Formula	Case	Functional	Remark	Initial-state O 1s core-level shift (CLS) from the mean O binding energy in the defect-free film [eV]	Initial-state contribution to the O 1s binding energy shift, referenced to the same atom with no defect present [eV]
melt-quenched amorphous InGaZnO₄ (quench rate 3 K/ps)	O atom (bonded to 1 In and 3 Ga; 3.57 Å from the defect) at an O vacancy holding two H (charge 0; as two H on metals; the missing O was bonded to 3 In and 1 Zn; nearest metals Zn at 1.9 Å, In at 2.2 Å, In at 2.2 Å, In at 2.3 Å and Ga at 3.1 Å)	DFT-r2SCAN	not checked against measurements; a learned potential made the glass; with the core hole its sign may differ	-0.21	0.03